First-principles data

With r2SCAN+U, we obtain for RbNiRhF6 [P312] a separation of the two highest valence bands in the VBM spin channel of 0.00 eV and a ΔE to VB top of opposite spin of 0.01 eV.
Calculations on La3Co4Al4 [I-43m] with r2SCAN meta-GGA yield an electric field gradient (EFG) V$_{zz}$ at lanthanum nuclei of -19.6 ×10²¹ V/m², a La quadrupolar asymmetry parameter η$_Q$ of 0.06, a magnitude of e²qQ/h at the La site of 97.6 MHz, a La NQR frequency ν$_{NQR}$ (highest line) of 20.9 MHz, an electric field gradient (EFG) V$_{zz}$ at cobalt nuclei of -1.72 ×10²¹ V/m² and a Co quadrupolar asymmetry parameter η$_Q$ of 0.06.
Calculations on Fr3Cl2F [P-3m1] with r2SCAN+rVV10 yield an energy above the convex hull of 52 meV/atom, a ρ$_{calc}$ of 5.55 g/cm3 and a SOC-corrected formation energy of -2.404 eV/atom.
With HSE06 hybrid DFT, we obtain for BBaIr$_2$P [I4mm] a computed E$_g$ of 0.00 eV.